Simulation summary

Calculations on TaZrC2 (space group P2/m, No. 10) with GGA-PBE yield an E_f of -0.83 eV per atom. With RPBE, we obtain for TiMg2GeO6 (space group R3, No. 146) (remark: doubtful: it includes the strain energy of another functional's geometry) an E_f of -2.31 eV per atom. Calculations on VTiSi2 (space group Pmmm, No. 47) with SCAN yield an E_f of -0.41 eV per atom. Calculations on PdO2 (space group I41/amd, No. 141) with SevenNet-l3i5 (machine-learned potential) yield an E_f of -0.11 eV per atom. Calculations on Pb5SnSi2 (space group P3m1, No. 156) with r2SCAN+SOC yield an E_f of 0.27 eV per atom. With PBEsol+D3, we obtain for LiSe2O2Cl (space group Imm2) an E_f of 0.18 eV per atom. With r²SCAN, we obtain for Al2Co (space group Cmmm, No. 65) an E_f of -0.30 eV per atom. Calculations on Ga4P2AsSb (space group P-42m, No. 111) with GGA-PBE yield an E_f of -0.28 eV per atom. With r²SCAN, we obtain for Hf2ZrSiO8 (space group Pm, No. 6) an E_f of -3.49 eV per atom. Calculations on NbAlSr3O7 (space group I4mm, No. 107) with GGA-PBE (remark: doubtful: it includes the strain energy of another functional's geometry) yield an E_f of -2.99 eV per atom. Calculations on Al2TiLa3O9 (space group P4/mmm, No. 123) with SevenNet-l3i5 (machine-learned potential) yield an E_f of -3.26 eV per atom. Calculations on NiAs-type CuSn with GGA-PBEsol yield an E_f of 0.00 eV per atom. Calculations on AlGaIn2Se6 (space group P-6m2, No. 187) with PBEsol+D3(BJ)-ATM yield an E_f of -0.44 eV per atom. Calculations on Sn3C (space group P3m1, No. 156) with GGA-PBEsol yield an E_f of 0.53 eV per atom. With LAK, we obtain for Pb2SnHfO6 (space group P4/mmm) (remark: doubtful: it includes the strain energy of another functional's geometry) an E_f of -2.34 eV per atom. Calculations on Cd2InAsO2 (space group I4/mmm) with GGA-PBE (remark: doubtful: it includes the strain energy of another functional's geometry) yield an E_f of -0.54 eV per atom. With LAK, we obtain for a two-dimensional structure of BiSrO2F an E_f of -2.52 eV per atom. Calculations on Sn2CGe (space group P3m1, No. 156) with GGA-PBE yield an E_f of 0.64 eV per atom. With PET-OMat-S (machine-learned potential), we obtain for NiIr2Fe (space group P4/mmm, No. 123) (remark: not the ground state) an E_f of -0.04 eV per atom. Calculations on Ge3Hf3N8 (space group R3, No. 146) with PET-OMAD-S (machine-learned potential) yield an E_f of -0.78 eV per atom. Calculations on Ge2HfSnO6 (space group P4/m, No. 83) with GGA-PBE (remark: doubtful: it includes the strain energy of another functional's geometry) yield an E_f of -1.71 eV per atom. Calculations on In3NPAs (space group P3m1) with GGA-PBE yield an E_f of 0.03 eV per atom. With GGA-PBE, we obtain for Cs2Mg3N2Se (space group P6/mmm) an E_f of -0.31 eV per atom. Calculations on Zr2HfS6 (space group I4/mmm, No. 139) with MACE-MPA-0 (machine-learned potential) yield an E_f of -1.28 eV per atom.